Simulation summary

At the HSE06-D3(BJ)//r2SCAN+rVV10 level, the reaction O-Mo(NMe2)3* → O-MoH(NMe2)2* + MeN=CH2 (β-hydride elimination; following O-H* + Mo(NMe2)4 → O-Mo(NMe2)3* + HNMe2; the grafted Mo is bonded to one O of the surface) on α-cristobalite SiO2(101) with 4.9 single silanols per nm² (1.63 nm² cell) (remark: not checked against measurements) shows an activation barrier of 1.11 eV and a reverse barrier (from the adsorbed products) of 0.18 eV.

At the LAK on r2SCAN geometries level, an O atom (bonded to 1 In, 1 Ga and 1 Zn; 3.30 Å from the defect) at an O vacancy (charge +2; the missing O was bonded to 2 In and 1 Zn; nearest metals Zn at 2.1 Å, In at 2.2 Å, In at 2.4 Å, Ga at 3.1 Å and Ga at 3.4 Å) in amorphous InGaZnO4 (remark: such values missed their lab check; a learned potential made the glass) shows a quadrupole coupling C_Q of ¹⁷O of 5.77 MHz.